{"compound": "La6RhIr", "space_group": "P-31c", "method": "r²SCAN", "permittivity at 633 nm (ε1)": -5.7, "permittivity at 633 nm (ε2)": 16}
{"compound": "orthorhombic RhZr3Hf2", "space_group": "Cmmm", "method": "r²SCAN", "permittivity at 633 nm (ε1)": -5.7, "permittivity at 633 nm (ε2)": 21}
{"compound": "TaPt3", "space_group": "Pmmn", "method": "r²SCAN", "permittivity at 633 nm (ε1)": 14, "permittivity at 633 nm (ε2)": 22}
{"compound": "monoclinic Zr5HfP6", "space_group": "C2/m", "method": "r²SCAN", "permittivity at 633 nm (ε1)": -0.71, "permittivity at 633 nm (ε2)": 7.0}
{"compound": "tetragonal MnHf4", "space_group": "I4/m", "method": "r²SCAN", "permittivity at 633 nm (ε1)": 5.6, "permittivity at 633 nm (ε2)": 20}
{"compound": "tetragonal Ir4Ca2GeP3", "space_group": "P-4m2", "method": "r²SCAN", "permittivity at 633 nm (ε1)": -3.0, "permittivity at 633 nm (ε2)": 14}
{"compound": "tetragonal Fe2EuAs2", "space_group": "I4/mmm", "method": "r²SCAN", "permittivity at 633 nm (ε1)": 6.3, "permittivity at 633 nm (ε2)": 19}
{"compound": "Au6AlGe2", "space_group": "C2/m", "method": "r²SCAN", "permittivity at 633 nm (ε1)": -14, "permittivity at 633 nm (ε2)": 23}